transition-state theory on rev-vdW-DF2//r2SCAN+rVV10 predicts that the reaction O-SiHMe(OEt)* + O3 → O-SiMe(OEt)(OOOH)* (oxidant's insertion; following O-H* + SiHMe(OEt)2 → O-SiHMe(OEt)* + EtOH; the grafted Si is bonded to one O of the surface) on hydroxylated (101) surface of α-cristobalite SiO2, 4.9 OH nm⁻², all single silanols (1.63 nm² supercell) (remark: not checked against measurements; one determinant describes ozone poorly) has a log10 of the rate of crossing the barrier in s⁻¹ (from the gas at 1 Torr, per free site, 100 °C) of 2.3, a log10 of the rate of crossing the barrier in s⁻¹ (from the gas at 1 Torr, per free site, 200 °C) of 2.2, a log10 of the rate of crossing the barrier in s⁻¹ (from the gas at 1 Torr, per free site, 300 °C) of 2.2, a log10 of the rate of crossing the barrier in s⁻¹ (from the gas at 1 Torr, per free site, 400 °C) of 2.2, a log10 of the rate constant of crossing the barrier in s⁻¹ (from the adsorbed state, 100 °C) of 9.9 and a log10 of the rate constant of crossing the barrier in s⁻¹ (from the adsorbed state, 200 °C) of 10.3.
optB88-vdW//rev-vdW-DF2 predicts that the surface reaction Al(CH3)3(ads) → Al(CH3)2(ads) + CH3(ads) on (CH3)3CN-covered Mo(321) (3.0 (CH3)3CN per nm²) (supercell area of 1.67 nm²) (remark: the same calculation in rev-vdW-DF2 missed its lab check on clean surfaces' barriers; the layer has a lower arrangement that the search missed; the layer rearranges into a higher form than its reference, and a lower one may exist; the search may have missed a lower arrangement of the layer) has an energy of the transition state relative to the gas-phase reactant of -0.92 eV.
r2SCAN-D4//ωB97X-D3(BJ) gives the reaction of BBr3 with (CH3)3CNH2 to form BBr2NHC(CH3)3 and HBr in the gas phase (remark: the same calculation in ωB97M-V missed its lab check on activation energies) an activation enthalpy at 298 K (from separated reactants, singlet path) of -24.5 kJ/mol.
HSE06 on r2SCAN geometries predicts that an O atom (bonded to 3 Ga; 3.26 Å from the defect) at interstitial H (charge -1; as a hydroxyl; nearest metals Ga at 2.4 Å, Ga at 2.4 Å, Ga at 2.6 Å, Ga at 2.6 Å and Ga at 2.6 Å) in Ga2O3 in the amorphous state (remark: such values missed their lab check; a learned potential made the glass; metals trap two of the electrons; includes a lasting rearrangement of the glass) has a quadrupole coupling C_Q of ¹⁷O of 5.39 MHz.
r2SCAN ΔSCF on r2SCAN+rVV10 geometries predicts that a surface Pd atom (bonded to 9 Pd, and to N and 3 Si of the adsorbate; 0.1 Å below the adsorbate-free surface's top heavy atom) beside reacted trisilylamine (split into H6NSi3 (on Pd) and 3 × H (on Pd)) on bare Pd(111) (coverage 0.95 per nm²) (remark: its lab check passed, but had no case like this; other products may be lower) has a core-level Pd 3d5/2 binding energy (from the Fermi level, calibrated to one measured line) of 335.50 eV, a core-level Pd 3d5/2 binding-energy shift (relative to the substrate's own line) of 0.41 eV, an initial-state part of the Pd 3d5/2 shift (relative to the substrate's own line) of 0.20 eV and a final-state (screening) part of the Pd 3d5/2 shift (relative to the substrate's own line) of 0.21 eV.
r2SCAN+rVV10 gives a gain peak (mostly the antisymmetric C-H stretch of CH3 bonded to N; the higher in wavenumber of 2 such) in the infrared difference spectrum (after less before, reacting groups only, field normal to the surface, 20 cm-1 line width) of the step SiMe3* → SiMe2* + Me* (earlier: SiMe3(NMe2) dissociates at its bond to NMe2) on clean (111) surface of aluminum (1.1 nm² surface cell) (remark: not checked against measurements; the product may have lower forms) an infrared intensity gained (per cell, as that of one line of the same height) of 2.3 km/mol.
r2SCAN gives AlAs (F-43m) with 6.25% of the Al atoms replaced by Ge (1.4×10²¹ cm⁻³) (periodic charge-neutral doping, pristine r2SCAN lattice constants, SOC not included) (remark: not checked against measurements; its carriers are neither clearly free nor bound) a magnetic moment per dopant of 0.74 μB, a magnetic moment on Ge of 0.12 μB and a magnetic moment on Ge's neighbors of 0.19 μB.
RPBE//rev-vdW-DF2 gives the reaction Ti(C6H6)2* → Ti(cyclo[CCHCHCHCHCH])(C6H6)* + H* on Si/Ti-terminated C54-TiSi2(131) (axes a < b < c) (remark: the barrier may be too low, as DFT didn't follow the whole path) an activation barrier from the adsorbed reactant of 1.11 eV and an energy of the transition state relative to the gas-phase reactant of 0.91 eV.
r2SCAN+rVV10//rev-vdW-DF2 predicts that the elementary step AlH3(N(CH3)3)(ads) → AlH3(ads) + N(CH3)3(ads) on Ru(0001) bearing a F precoverage of 11.8 nm⁻² (supercell area of 1.02 nm²) (remark: the same calculation in rev-vdW-DF2 missed its lab check on clean surfaces' barriers; an adsorbed state may be short-lived; it may split as it lands; only an estimate, as no saddle converged) has an activation barrier from the adsorbed reactant of 2.96 eV.
B3LYP-D4/C-PCM with 12 explicit outer waters predicts that the uncharged aqueous species [WO(C2O4)(OH)(H2O)2] (octahedral, doublet, ligand bound by 2 carboxyl O; ligand, in any protonation state: oxalate) has a mean bond length from W to the ligand's carboxyl O of 2.071 Å, a mean bond length from W to oxo of 1.720 Å, a mean bond length from W to hydroxide of 1.959 Å, a mean bond length from W to water of 2.168 Å, a number of hydrogen bonds donated to the outer waters of 5 and a number of hydrogen bonds accepted from the outer waters of 6.
r2SCAN+rVV10 gives the ligand transfer O* + TiF4 → O-TiF3* + F*, which hands F to a top Al atom (originally bonded to 3 O) on clean α-Al2O3(0001) surface (1.37 nm² supercell) a F-Al distance at the transition state (a bond that the reaction forms) of 1.67 Å, a Ti-O distance at the transition state (a bond that the reaction forms) of 2.01 Å, a Ti-F distance at the transition state (a bond that the reaction breaks) of 2.67 Å and a lower bound on the transition state's imaginary frequency of 109 cm-1.
ωB97X-D3(BJ) predicts that the gas-phase oxidative-addition TS for Mo(C6H6)(CO)2 + HCl → MoH(C6H6)Cl(CO)2 (reaction path with spin multiplicity 1) has a magnitude of the imaginary frequency of 394 cm-1 and a total Hirshfeld charge on the first reactant's atoms of 0.09 e.
rev-vdW-DF2//r2SCAN+rVV10 predicts that the reaction PHC(CH3)3* → PH* + H* + CH2C(CH3)2(g) (β-hydride elimination; the group's β H atom goes to a surface P atom that is bonded to its site) at two bonded surface atoms (Ga-PHC(CH3)3 and P-H) on otherwise clean GaP(110) (1.25 nm² cell) (remark: not checked against measurements) has an activation barrier of 2.71 eV and a reverse barrier (from the adsorbed products) of 1.53 eV.
PBEsol ΔSCF on r2SCAN+rVV10 geometries predicts that an N atom (bonded to 2 C and W, and to Si of the surface; one of 2 alike) of intact adsorbed W(NtBu)2(NMe2)2 on beta-Si3N4 (0001) (clean surface) (at a coverage of 0.67/nm²) (remark: its lab check passed, but had no case like this; the surface is metastable, as it has a lower form; partly dissociated, with a bond stretched by over 18%) has a core-level N 1s binding energy (from the vacuum level of the adsorbate-free surface, calibrated to one measured line) of 404.95 eV and a core-level N 1s binding-energy shift (relative to the substrate's own line) of 2.14 eV.
HISS predicts that nitrogen replacing oxygen in rhombohedral LAO (space group #167) (overall spin moment 1 μB when the defect charge is +4, 0 μB when it is +3) (remark: it has rearranged away from the named sites; such values missed their lab check) has an emission width at 0 K (electron capture at charge +4) of 0.65 eV.
HSE06 gives an N vacancy with added Cl near the interface of Al2SiO5 on GaN(0001) (1.5 Å into the GaN from interface 1, the Ga face, (0001), of GaN against Al2SiO5) (remark: one site in one model; the defect moves or rebonds away from this site; includes a wider rearrangement of the stack; not checked against measurements) a binding energy (positive if bound) relative to a free Cl atom (charge +2 before and after) of 1.95 eV, a binding energy (positive if bound) relative to a free Cl atom (Fermi level at the VBM of GaN) of -0.73 eV and a binding energy (positive if bound) relative to a free Cl atom (Fermi level at mid-gap of GaN) of 0.87 eV.